Computed values

* Ag2 Cd1 Ge1 S2 Se1 Te1 in P1: r²SCAN formation enthalpy -0.36 eV per atom
* Y3Au2Ga in P4/mmm, +1.5% uniaxial strain along [100]: LDA density of electronic states g(E) within roughly 0.2 eV on either side of the Fermi level 0.617 states/eV per atom, energy relative to the unstrained structure 1.174 meV atom⁻¹, axial stress under uniaxial loading (tensile positive) 1.059 GPa
* Cs2 Hg1 Po2 in C2/m, uniaxial [001] strain of +0.5%: GGA-PBEsol ε∞ (isotropic average) 6.023
* Al2 In1 Mg3 Y6 in Immm: r²SCAN maximum first-shell bond length around magnesium 3.233 Å
* 2H delafossite AgAlO2: HISS calculated band-gap energy 3.62 eV [experiment: AgAlO2 (orthorhombic β, Pna21): band gap 2.95 eV]
* Pt5 Se6 Te4 in P3m1, under uniaxial strain of +2.25% in the [11-20] direction, other dimensions fixed: HSE06+D3(BJ) calculated band-gap energy 0.00 eV
* Al1 B1 Ga2 P4 in Amm2, uniaxial [010] strain of -1.5%: GGA-PBEsol (remark: without LO-TO splitting) highest phonon wavenumber at q = 0 (without LO–TO splitting) 629 cm-1
* Cs1 K1 Mg2 Sb2 in P4mm: r²SCAN volume 35.1 A^3/atom